Simulation summary

- wurtzite AlN (P63mc, #186), Sc dopant on an Al site complexed with a Zr dopant on an Al site, lowest-energy configuration for each charge state: DD-r2SCAN (remark: not checked against measurements) P_min (q = +1, EF at VBM), lowest principal value of the elastic dipole tensor Pij (P > 0 for expansion) 18.9 eV, intermediate principal value of the elastic dipole tensor (positive = expansive) for charge state +1, Fermi level at the VBM 21.9 eV, largest principal value of the elastic dipole tensor in charge state +1 with the Fermi level at the VBM (positive for lattice expansion) 22.8 eV
- monoclinic ZrO2 (P21/c), Ga on Zr's site next to Ge on Zr's site, in its lowest form at each charge: DD-r2SCAN (remark: not checked against measurements) P_min (q = -1, EF at VBM), lowest principal value of the elastic dipole tensor Pij (P > 0 for expansion) -19.8 eV, intermediate principal value of the elastic dipole tensor (positive = expansive) for charge state -1, Fermi level at the VBM -6.5 eV, largest principal value of the elastic dipole tensor in charge state -1 with the Fermi level at the VBM (positive for lattice expansion) 1.2 eV
- alpha-Al2O3 (R-3c, #167), C dopant on an Al site complexed with an interstitial H atom, lowest-energy configuration for each charge state: DD-r2SCAN (remark: depends on the cell's size; not checked against measurements) P_min (q = +2, EF at VBM), lowest principal value of the elastic dipole tensor Pij (P > 0 for expansion) -2.7 eV, intermediate principal value of the elastic dipole tensor (positive = expansive) for charge state +2, Fermi level at the VBM 0.8 eV, largest principal value of the elastic dipole tensor in charge state +2 with the Fermi level at the VBM (positive for lattice expansion) 34.1 eV
- wurtzite GaN, Be dopant on a Ga site complexed with a Ga vacancy, lowest-energy configuration for each charge state: r2SCAN (remark: the spin is unsure; not checked against measurements) P_min (q = -1, EF at VBM), lowest principal value of the elastic dipole tensor Pij (P > 0 for expansion) -7.5 eV, intermediate principal value of the elastic dipole tensor (positive = expansive) for charge state -1, Fermi level at the VBM -5.0 eV, largest principal value of the elastic dipole tensor in charge state -1 with the Fermi level at the VBM (positive for lattice expansion) -3.8 eV
- ZrSiO4 (I41/amd), P on Si's site next to P on Si's site, in its lowest form at each charge: DD-r2SCAN (remark: the pair may not be bound; not checked against measurements) P_min (q = +2, EF at VBM), lowest principal value of the elastic dipole tensor Pij (P > 0 for expansion) -10.9 eV, intermediate principal value of the elastic dipole tensor (positive = expansive) for charge state +2, Fermi level at the VBM -2.5 eV, largest principal value of the elastic dipole tensor in charge state +2 with the Fermi level at the VBM (positive for lattice expansion) -2.3 eV
- c-BN, interstitial P atom, lowest-energy structure on the migration pathway: PBEsol (remark: a rival form or path lies close; not checked against measurements) P_min (q = +1, EF at VBM), lowest principal value of the elastic dipole tensor Pij (P > 0 for expansion) 22.4 eV, intermediate principal value of the elastic dipole tensor (positive = expansive) for charge state +1, Fermi level at the VBM 35.7 eV, largest principal value of the elastic dipole tensor in charge state +1 with the Fermi level at the VBM (positive for lattice expansion) 62.5 eV
- HfO2 (hafnium oxide) (Pca21, #29), Al dopant on a Hf site complexed with a Ta dopant on a Hf site, lowest-energy configuration for each charge state: r2SCAN (remark: not checked against measurements) lowest eigenvalue of the elastic dipole tensor in charge state 0 (positive for lattice expansion) -13.8 eV, intermediate principal elastic dipole component, charge 0 (sign convention: positive = expansive) -11.3 eV, elastic dipole tensor, max. principal value (q = 0, > 0 for expansion) -0.5 eV
- HfSiO4 (I41/amd, #141), Ti dopant on a Hf site complexed with a Si vacancy, lowest-energy configuration for each charge state: r2SCAN (remark: the supercell may bias an open shell's anisotropy; not checked against measurements) P_min (q = -1, EF at VBM), lowest principal value of the elastic dipole tensor Pij (P > 0 for expansion) -0.9 eV, intermediate principal value of the elastic dipole tensor (positive = expansive) for charge state -1, Fermi level at the VBM 4.4 eV, largest principal value of the elastic dipole tensor in charge state -1 with the Fermi level at the VBM (positive for lattice expansion) 7.4 eV
- monoclinic Ga2O3, Ca dopant on a Ga site complexed with a Ga interstitial, lowest-energy configuration for each charge state: HSE06 (remark: not checked against measurements) lowest eigenvalue of the elastic dipole tensor in charge state 0 (positive for lattice expansion) 30.6 eV, intermediate principal elastic dipole component, charge 0 (sign convention: positive = expansive) 36.6 eV, elastic dipole tensor, max. principal value (q = 0, > 0 for expansion) 41.4 eV
- alpha-Ti, Nb–vacancy pair, lowest-energy structure on the migration pathway: r2SCAN (remark: a rival form or path lies close; the same calculation in PBEsol missed its lab check) algebraically smallest eigenvalue of Pij, the elastic dipole tensor (positive if the crystal expands) -5.1 eV, intermediate principal elastic dipole component (sign convention: positive = expansive) -4.2 eV, largest principal value of the elastic dipole tensor (positive for lattice expansion) -3.1 eV
- β-Si3N4 (P63/m, #176), C dopant on a N site complexed with a C dopant on a Si site, lowest-energy configuration for each charge state: DD-r2SCAN (remark: not checked against measurements) P_min (q = -3, EF at VBM), lowest principal value of the elastic dipole tensor Pij (P > 0 for expansion) -1.9 eV, intermediate principal value of the elastic dipole tensor (positive = expansive) for charge state -3, Fermi level at the VBM 12.0 eV, largest principal value of the elastic dipole tensor in charge state -3 with the Fermi level at the VBM (positive for lattice expansion) 15.0 eV
- diamond cubic Si (Fd-3m), Ag on Si's site next to interstitial H, in its lowest form at each charge: DD-r2SCAN P_min (q = +1, EF at VBM), lowest principal value of the elastic dipole tensor Pij (P > 0 for expansion) -2.5 eV, intermediate principal value of the elastic dipole tensor (positive = expansive) for charge state +1, Fermi level at the VBM 5.4 eV, largest principal value of the elastic dipole tensor in charge state +1 with the Fermi level at the VBM (positive for lattice expansion) 14.4 eV
- rhombohedral perovskite LaAlO3, Co dopant on an Al site, lowest-energy configuration for each charge state: DD-r2SCAN (remark: rough, as the host's stress is far from linear; not checked against measurements) lowest eigenvalue of the elastic dipole tensor in charge state 0 (positive for lattice expansion) 0.5 eV, intermediate principal elastic dipole component, charge 0 (sign convention: positive = expansive) 1.2 eV, elastic dipole tensor, max. principal value (q = 0, > 0 for expansion) 1.2 eV
- zinc-blende AlAs (F-43m), Mn on Al's site, in its lowest form at each charge: DD-r2SCAN (remark: not checked against measurements) P_min (q = +1, EF at VBM), lowest principal value of the elastic dipole tensor Pij (P > 0 for expansion) -1.0 eV, intermediate principal value of the elastic dipole tensor (positive = expansive) for charge state +1, Fermi level at the VBM -0.2 eV, largest principal value of the elastic dipole tensor in charge state +1 with the Fermi level at the VBM (positive for lattice expansion) 5.6 eV
- CuAu-I ordered InGaAs2 (P-4m2), interstitial S, an ordered alloy, in the lowest form on its migration path: r2SCAN (remark: a rival form or path lies close; not checked against measurements) lowest eigenvalue of the elastic dipole tensor in charge state 0 (positive for lattice expansion) 3.1 eV, intermediate principal elastic dipole component, charge 0 (sign convention: positive = expansive) 5.9 eV, elastic dipole tensor, max. principal value (q = 0, > 0 for expansion) 17.4 eV
- ZB InP, Cd dopant on an In site complexed with a S dopant on a P site, lowest-energy configuration for each charge state: r2SCAN lowest eigenvalue of the elastic dipole tensor in charge state 0 (positive for lattice expansion) -0.1 eV, intermediate principal elastic dipole component, charge 0 (sign convention: positive = expansive) 0.2 eV, elastic dipole tensor, max. principal value (q = 0, > 0 for expansion) 0.2 eV
- zinc-blende GaSb (F-43m, #216), Be dopant on a Ga site complexed with a Sb vacancy, lowest-energy configuration for each charge state: r2SCAN (remark: not checked against measurements) P_min (q = +2, EF at VBM), lowest principal value of the elastic dipole tensor Pij (P > 0 for expansion) 5.1 eV, intermediate principal value of the elastic dipole tensor (positive = expansive) for charge state +2, Fermi level at the VBM 5.1 eV, largest principal value of the elastic dipole tensor in charge state +2 with the Fermi level at the VBM (positive for lattice expansion) 6.0 eV
- 4H-SiC, B dopant on a Si site complexed with a S dopant on a C site, lowest-energy configuration for each charge state: DD-r2SCAN (remark: not checked against measurements) lowest eigenvalue of the elastic dipole tensor in charge state 0 (positive for lattice expansion) 3.0 eV, intermediate principal elastic dipole component, charge 0 (sign convention: positive = expansive) 4.2 eV, elastic dipole tensor, max. principal value (q = 0, > 0 for expansion) 7.2 eV
- wurtzite BeO (P63mc, #186), B dopant on a Be site complexed with a B dopant on a Be site, lowest-energy configuration for each charge state: HSE06 (remark: not checked against measurements) lowest eigenvalue of the elastic dipole tensor in charge state 0 (positive for lattice expansion) -11.0 eV, intermediate principal elastic dipole component, charge 0 (sign convention: positive = expansive) -0.2 eV, elastic dipole tensor, max. principal value (q = 0, > 0 for expansion) 21.1 eV
- zinc-blende GaP (F-43m, #216), Pt dopant on a Ga site, lowest-energy configuration for each charge state: r2SCAN (remark: the spin is unsure; not checked against measurements) P_min (q = +1, EF at VBM), lowest principal value of the elastic dipole tensor Pij (P > 0 for expansion) -4.2 eV, intermediate principal value of the elastic dipole tensor (positive = expansive) for charge state +1, Fermi level at the VBM -4.2 eV, largest principal value of the elastic dipole tensor in charge state +1 with the Fermi level at the VBM (positive for lattice expansion) 5.9 eV
- cubic Sc2O3, Zr dopant on a Sc site complexed with a Zr dopant on a Sc site, lowest-energy configuration for each charge state: r2SCAN (remark: the pair may not be bound; not checked against measurements) P_min (q = +2, EF at VBM), lowest principal value of the elastic dipole tensor Pij (P > 0 for expansion) 5.1 eV, intermediate principal value of the elastic dipole tensor (positive = expansive) for charge state +2, Fermi level at the VBM 5.3 eV, largest principal value of the elastic dipole tensor in charge state +2 with the Fermi level at the VBM (positive for lattice expansion) 5.6 eV
- bixbyite Y2O3, F dopant on an O site complexed with a Hf dopant on an Y site, lowest-energy configuration for each charge state: r2SCAN (remark: not checked against measurements) lowest eigenvalue of the elastic dipole tensor in charge state 0 (positive for lattice expansion) -4.7 eV, intermediate principal elastic dipole component, charge 0 (sign convention: positive = expansive) -1.6 eV, elastic dipole tensor, max. principal value (q = 0, > 0 for expansion) -1.0 eV
- rutile SnO2, Fe dopant on a Sn site, lowest-energy configuration for each charge state: r2SCAN (remark: the supercell may bias an open shell's anisotropy; not checked against measurements) lowest eigenvalue of the elastic dipole tensor in charge state 0 (positive for lattice expansion) -13.7 eV, intermediate principal elastic dipole component, charge 0 (sign convention: positive = expansive) -6.2 eV, elastic dipole tensor, max. principal value (q = 0, > 0 for expansion) -4.7 eV
- wurtzite ZnO, Pb dopant on a Zn site, lowest-energy configuration for each charge state: r2SCAN (remark: not checked against measurements) P_min (q = +2, EF at VBM), lowest principal value of the elastic dipole tensor Pij (P > 0 for expansion) 12.5 eV, intermediate principal value of the elastic dipole tensor (positive = expansive) for charge state +2, Fermi level at the VBM 16.4 eV, largest principal value of the elastic dipole tensor in charge state +2 with the Fermi level at the VBM (positive for lattice expansion) 16.4 eV
- C (Fd-3m, #227), B on a lattice site complexed with a C interstitial, lowest-energy configuration for each charge state: r2SCAN lowest eigenvalue of the elastic dipole tensor in charge state 0 (positive for lattice expansion) 14.6 eV, intermediate principal elastic dipole component, charge 0 (sign convention: positive = expansive) 20.7 eV, elastic dipole tensor, max. principal value (q = 0, > 0 for expansion) 63.1 eV
- Ni (Fm-3m, #225), Ta–vacancy pair, lowest-energy structure on the migration pathway: RPBE (remark: this method missed its lab check) algebraically smallest eigenvalue of Pij, the elastic dipole tensor (positive if the crystal expands) -0.3 eV, intermediate principal elastic dipole component (sign convention: positive = expansive) 2.5 eV, largest principal value of the elastic dipole tensor (positive for lattice expansion) 3.5 eV
- Si2N2O (Cmc21, #36), Al dopant on a Si site complexed with an O vacancy, lowest-energy configuration for each charge state: DD-r2SCAN (remark: not checked against measurements) P_min (q = -1, EF at VBM), lowest principal value of the elastic dipole tensor Pij (P > 0 for expansion) -4.7 eV, intermediate principal value of the elastic dipole tensor (positive = expansive) for charge state -1, Fermi level at the VBM 2.3 eV, largest principal value of the elastic dipole tensor in charge state -1 with the Fermi level at the VBM (positive for lattice expansion) 5.6 eV
- HfZrO4 (hafnium zirconium oxide) (Pc, #7), Al dopant on a Zr site complexed with a Ti dopant on a Hf site, chemically ordered alloy, most stable configuration at every charge state: HSE06 (remark: the pair may not be bound; the supercell may bias an open shell's anisotropy; not checked against measurements) P_min (q = -3, EF at VBM), lowest principal value of the elastic dipole tensor Pij (P > 0 for expansion) -2.1 eV, intermediate principal value of the elastic dipole tensor (positive = expansive) for charge state -3, Fermi level at the VBM 2.4 eV, largest principal value of the elastic dipole tensor in charge state -3 with the Fermi level at the VBM (positive for lattice expansion) 11.4 eV
- diamond-cubic Ge (Fd-3m, #227), Al–vacancy pair, lowest-energy configuration for each charge state: HSE06 P_min (q = -3, EF at VBM), lowest principal value of the elastic dipole tensor Pij (P > 0 for expansion) -26.2 eV, intermediate principal value of the elastic dipole tensor (positive = expansive) for charge state -3, Fermi level at the VBM -4.0 eV, largest principal value of the elastic dipole tensor in charge state -3 with the Fermi level at the VBM (positive for lattice expansion) -4.0 eV
- MgO (magnesium oxide) (Fm-3m, #225), Ni dopant on a Mg site, lowest-energy configuration for each charge state: r2SCAN (remark: the supercell may bias an open shell's anisotropy; not checked against measurements) P_min (q = +1, EF at VBM), lowest principal value of the elastic dipole tensor Pij (P > 0 for expansion) -3.1 eV, intermediate principal value of the elastic dipole tensor (positive = expansive) for charge state +1, Fermi level at the VBM -3.1 eV, largest principal value of the elastic dipole tensor in charge state +1 with the Fermi level at the VBM (positive for lattice expansion) 0.9 eV
- cubic ZnTe, P dopant on a Te site complexed with a Zn vacancy, lowest-energy configuration for each charge state: DD-r2SCAN (remark: the pair may not be bound; not checked against measurements) P_min (q = -2, EF at VBM), lowest principal value of the elastic dipole tensor Pij (P > 0 for expansion) -8.5 eV, intermediate principal value of the elastic dipole tensor (positive = expansive) for charge state -2, Fermi level at the VBM -7.9 eV, largest principal value of the elastic dipole tensor in charge state -2 with the Fermi level at the VBM (positive for lattice expansion) -7.9 eV
- alpha-quartz SiO2 (P3221), F on O's site next to Hf on Si's site, in its lowest form at each charge: HSE06 (remark: not checked against measurements) P_min (q = +1, EF at VBM), lowest principal value of the elastic dipole tensor Pij (P > 0 for expansion) -3.7 eV, intermediate principal value of the elastic dipole tensor (positive = expansive) for charge state +1, Fermi level at the VBM 1.6 eV, largest principal value of the elastic dipole tensor in charge state +1 with the Fermi level at the VBM (positive for lattice expansion) 6.7 eV